| formula | symmetry | theory | result |
|---|---|---|---|
| Co2HfGa | P4/mmm | DFT (r2SCAN) | magnitude of the spin contribution to the cobalt magnetic moment in the presence of SOC 0.83 Bohr magnetons; magnitude of the spin contribution to the hafnium magnetic moment in the presence of SOC 0.19 Bohr magnetons; net μ_spin (SOC) 1.05 μB per formula unit |
| SrCoTaO5 | C2/c | r²SCAN+U | magnitude of the spin contribution to the cobalt magnetic moment in the presence of SOC 2.85 Bohr magnetons |
| Cl6LiTl2Yb | P21/c | r²SCAN+rVV10 | magnitude of the spin contribution to the ytterbium magnetic moment in the presence of SOC 0.80 Bohr magnetons; net μ_spin (SOC) 0.91 μB per formula unit |
| CoPt2Rh6 | C2/m | DFT (r2SCAN) | magnitude of the spin contribution to the cobalt magnetic moment in the presence of SOC 2.27 Bohr magnetons; magnitude of the spin contribution to the rhodium magnetic moment in the presence of SOC 0.32 Bohr magnetons |
| Eu3I8Sn | R-3m | r²SCAN+rVV10 | magnitude of the spin contribution to the europium magnetic moment in the presence of SOC 6.90 Bohr magnetons; net μ_spin (SOC) 20.93 μB per formula unit |
| Co3Mn4Pt | Pmmm | DFT (r2SCAN) | magnitude of the spin contribution to the platinum magnetic moment in the presence of SOC 0.35 Bohr magnetons; net μ_spin (SOC) 17.09 μB per formula unit |
| Ca2O6PuRu | P21/c | r²SCAN+U | magnitude of the spin contribution to the plutonium magnetic moment in the presence of SOC 3.31 Bohr magnetons; magnitude of the spin contribution to the ruthenium magnetic moment in the presence of SOC 1.11 Bohr magnetons; net μ_spin (SOC) 1.86 μB per formula unit |
| BaEu2I6 | P-31m | r²SCAN+rVV10 | magnitude of the spin contribution to the europium magnetic moment in the presence of SOC 6.91 Bohr magnetons; net μ_spin (SOC) 13.96 μB per formula unit |
| HgNiO6Os | P312 | r²SCAN+U | magnitude of the spin contribution to the nickel magnetic moment in the presence of SOC 1.59 Bohr magnetons |
| Eu4O12Pa3 | P1 | DFT (r2SCAN) | magnitude of the spin contribution to the europium magnetic moment in the presence of SOC 6.42 Bohr magnetons; net μ_spin (SOC) 26.88 μB per formula unit |
| CrIrPd2 | P4/mmm | DFT (r2SCAN) | magnitude of the spin contribution to the chromium magnetic moment in the presence of SOC 3.18 Bohr magnetons |
| CeNa2S4Sb | P2/m | DFT (r2SCAN) | magnitude of the spin contribution to the cerium magnetic moment in the presence of SOC 0.98 Bohr magnetons |